Simulation summary

YCuTe2 (P2/m) by AMSET without the carriers' screening of phonons (r2SCAN's bands fitted to HSE06's, with spin-orbit coupling) → μe (AMSET, 600 K) 45 cm²/(V s), (S²σ)_max (n-type, T = 600 K, AMSET) 7.1 μW/(cm K²), thermoelectric power from AMSET for 10¹⁹ electrons/cm³ at 600 K -262 μV K⁻¹, maximum figure of merit zT under electron doping at 600 K using an assumed lattice thermal conductivity 0.28, electron drift mobility along the second-best axis at T = 600 K from AMSET 36 cm²/(V s), Fröhlich scattering rate for electrons in the pristine material at 600 K 98.6 per ps
Sr5W2N7 (P-1) by r2SCAN → average volume per atom 18.1 Å3/atom
HgSb₂ (mercury antimonide) (No. 98) by HSE06 → calculated electronic band gap 0.00 eV
Cs₂LiNbTe₄ (cesium lithium niobium telluride) (No. 70) by r2SCAN+rVV10 → calculated Kane energy parameter of the lowest vertical band-to-band transition 0.16 eV